First-principles data

Interstitial H in TeSe in P1 was studied in hybrid DFT (HSE06), where its trap level Et − Ev (+/-) equals 0.81 eV and its trap depth Ec − Et (+/-) equals 0.20 eV.
A Ga monovacancy (V_Ga) in Zn2GaO2N in Cmc2_1 was studied in r²SCAN with HSE06 band edges, where its trap level Et − Ev (3+/+) equals 0.96 eV and its trap depth Ec − Et (3+/+) equals 1.68 eV.
Vanadium replacing Bi in AgBiF4 in P4/mmm was studied in r²SCAN with HSE06 band edges (remark: further charges may be stable), where its trap level Et − Ev (2+/+) equals 1.16 eV, its trap level Et − Ev (+/0) equals 2.22 eV and its trap depth Ec − Et (+/0) equals 1.59 eV.
Nb replacing Zr (Nb_Zr) in Ba2Zr7O16 in R-3 (site 3a: 0 0 0) was studied in r²SCAN with HSE06 band edges, where its trap level Et − Ev (+/0) equals 4.43 eV, its trap depth Ec − Et (+/0) equals 0.99 eV, its trap level Et − Ev (0/-) equals 4.81 eV, its trap depth Ec − Et (0/-) equals 0.62 eV, its trap level Et − Ev (-/2-) equals 5.13 eV and its trap depth Ec − Et (-/2-) equals 0.29 eV.